Calculated properties

When a neutral Au-on-Te antisite in Au2AgAlTe4 (space group I-42m) (32-atom cell, from the pure elements) is calculated with r2SCAN+D4+SOC (remark: doubtful: it includes the strain energy of another functional's geometry), the energy of formation is 1.49 eV.

When a neutral Rh-site vacancy (4-fold site) in Sc2VRh5B2 (space group P4/mbm) (40 atoms per supercell, pure elements as reference) is calculated with LDA (remark: doubtful: it includes the strain energy of another functional's geometry), the energy of formation is 2.91 eV.

When a neutral H interstitial defect in Na2Nb2Se3S (space group P3m1) (32 atoms per supercell, pure elements as reference) is calculated with HSE06 (remark: doubtful: it includes the strain energy of another functional's geometry), the energy of formation is 0.93 eV.

When a neutral Sn-site vacancy in Mg3Ag3Sn (space group P63/m) (28 atoms per supercell, pure elements as reference) is calculated with r2SCAN, the energy of formation is 1.20 eV.

When a neutral Cu-site vacancy in Au5Cu (space group P-62m) (Cu-rich limit, 36-atom supercell) is calculated with r2SCAN+rVV10, the energy of formation is 0.64 eV.

We ran PET-MAD-S 1.6 (machine-learned potential) on a neutral Bi-site vacancy (6-fold site) in ikunolite (Bi4S3) (Bi-rich limit, 28-atom supercell) (remark: doubtful: it includes the strain energy of another functional's geometry) and found that its energy of formation is 0.58 eV.

We ran PBEsol on a neutral Mo-site vacancy (site 3 of 4) in W5Mo7 (space group P2/m) (Mo-rich limit, 24-atom supercell) and found that its energy of formation is 3.26 eV.

We ran rVV10 on a neutral S-site vacancy (4-fold site) in CoVS3 (space group P21/m) (30 atoms per supercell, pure elements as reference) (remark: doubtful) and found that its energy of formation is 2.03 eV.

When neutral antisite In on the Bi sublattice in Ti5InBi2 (space group C2/c) (32 atoms per supercell, pure elements as reference) is calculated with PBEsol, the energy of formation is 0.31 eV.

When a neutral Pt-site vacancy in LaPtGe2 (space group P21/m) (32 atoms per supercell, pure elements as reference) is calculated with PBEsol, the energy of formation is 2.39 eV.

When a neutral Ti-site vacancy in TiVSi4 (space group C2/m) (36 atoms per supercell, pure elements as reference) is calculated with PET-OMAD-S (machine-learned potential), the energy of formation is 2.56 eV.

When neutral antisite In on the Ga sublattice (site 2 of 2) in InGa4AlSb6 (space group P2) (24 atoms per supercell, pure elements as reference) is calculated with LDA (remark: doubtful: it includes the strain energy of another functional's geometry), the energy of formation is 0.03 eV.

We ran PET-MAD-S 1.6 (machine-learned potential) on a neutral Ge-site vacancy (next to 2 Ge and 2 Sn) in ordered Sn0.4Ge0.6 (space group I41) (Sn-rich limit, 30-atom supercell) and found that its energy of formation is 1.63 eV.

We ran r2SCAN on a neutral Al vacancy (site 1 of 2) in Sc3Ga3Al2N8 (space group P-4) (32-atom cell, from the pure elements) (remark: doubtful: the cell, or its vacuum, may be too small for this result) and found that its energy of formation is 9.54 eV.

When a neutral As-site vacancy (site 3 of 3) in Al7P2As3Sb2 (space group R3m) (56 atoms per supercell, pure elements as reference) is calculated with LDA (remark: doubtful: it includes the strain energy of another functional's geometry), the energy of formation is 4.12 eV.

We ran MACE-MPA-0 (machine-learned potential) on a neutral Se interstitial in Y8PSe4S3 (space group R-3m) (32 atoms per supercell, pure elements as reference) and found that its energy of formation is 2.47 eV.